Calculated properties

crystal, space group, system, theory, result
tetragonal Ag₂ZnSnS₄, I4̄2m, biaxially strained by +1.5% in the (001) plane, PET-OMAD-S (machine-learned potential), lowest zone-centre optic mode frequency (negative when imaginary) 51.16 1/cm
Ge2NiCl6, P-3, -, HSE06 hybrid DFT, largest atomic spin magnetic moment 1.675 μB